At the r2SCAN level, tetragonal GdCoSi in No. 129 shows a net moment of 0.00 μB per atom. According to r2SCAN, C15 LaRu2 has a net moment of 0.00 μB per atom.